Simulation summary

AlPt2Mg (I4/mmm), neutral vacancy on the Al sublattice, 32-atom supercell by r2SCAN => average displacement of first-nearest-neighbor atoms away from the defect site -0.015 angstrom, maximum displacement of a host atom from its unrelaxed position 0.215 angstrom
pentatantalum trisilicide (Fmmm), Pt replacing Si (10-fold site), substituted fraction x = 1/12 by MACE-MPA-0 (machine-learned potential) => substitutional energy 0.46 eV
manganese(II) tungstate (Cmcm), neutral interstitial W, 36-atom cell, μ_i = μ_i(pure element) by r2SCAN+rVV10 (remark: not the ground state) => energy of formation 5.22 eV
SnGe9Si2 (Cm), neutral Sn antisite on the Si site (site 2 of 2), 36-atom supercell by r2SCAN0 => theoretical maximum gap around the Fermi energy 1.095 eV, theoretical HOMO-LUMO gap 1.095 eV
AgNiSrGe (P4/nmm) by PET-OMat-S (machine-learned potential) => lowest Γ-point phonon frequency excluding acoustic modes (imaginary reported as negative) 41.40 1/cm
Pd6ZnIn5 (C2/m), (010) surface, 6.8 Å film by HSE06 (remark: doubtful: the k-mesh, or the interpolation on it, may be too coarse) => work function φ 4.39 eV
RhPdZnAl (P4mm), (110) surface, 6.4 Å film by r2SCAN => work function φ 4.73 eV
anticotunnite magnesium silicide(010), 10.4 Å thick by r2SCAN => work function φ 3.96 eV
Ga6Rh4Sr (P-6m2), neutral vacancy on the Ga sublattice (4-fold site), 33-atom supercell by r2SCAN => N(E) within ~0.4 eV of E_F 0.433 states/eV per atom
CaHf3Pd12 (P4/mmm), W substituting for Hf (site 1 of 2), 1 in 6 by optPBE-vdW => N(E) within ~0.4 eV of E_F 0.333 states/eV per atom
dibarium nitride(10-11) (R-3m), 6.7 Å thick by PBEsol => specific surface energy 0.28 J/m2
CdUO4 (Cmmm) by HSE06 => theoretical electronic band gap 3.93 eV